DFT results

When CaLaMnNbO6 in P2_1, No. 4 (temperature: 300) is calculated with Boltzmann equation in r2SCAN+U, the mean width of the phonons, as a share of their frequency, at 300 K by the Boltzmann equation in r2SCAN+U is 3.43 % and the share of the lattice thermal conductivity that is tunnelling between modes at 300 K by the Boltzmann equation in r2SCAN+U is 20.75 %.
When Ba4Ge2Te5Se3 in P1 is calculated with hybrid DFT (HSE06), the theoretical band gap is 1.45 eV.
When AcGaO3 in Pm-3m, No. 221 is calculated with HSE06, with r2SCAN's spin-orbit correction, the theoretical band gap in the photodiode is 4.91 eV.
When Zn2TiO4 in P4322 is calculated with the Bethe-Salpeter equation (on r2SCAN's bands), the binding energy of the lowest singlet exciton by the Bethe-Salpeter equation is 0.611 eV, the height of the lowest singlet exciton above the lowest triplet is 37.7 meV, the best-polarised oscillator strength of the first bright exciton is 0.7 per nm³, the total oscillator strength of the first bright exciton is 0.229 per nm³, the separation of the lowest singlet from the first that isn't dark is 0.000 meV and the height of the first bright exciton above the lowest singlet is 266 meV.
When BaAg in Pnma, No. 62 is calculated with r2SCAN+rVV10, the bulk modulus is 25 GPa.
We ran r2SCAN+rVV10 on Cd2SnGeP4 in I-4 and found that its volume is 23.7 Å³ per atom.
We ran perturbation theory (r2SCAN) on Ra3Mo2O9 in R-3c, No. 167 (temperature: 900, bands: hse06, carriers: electrons, doping: 19) and found that its electronic permittivity, as AMSET was given it is 4.1.
We ran DFT (r2SCAN) on Zr2Fe3Si in P6_3/mmc, No. 194 and found that its formation energy is -0.46 eV per atom.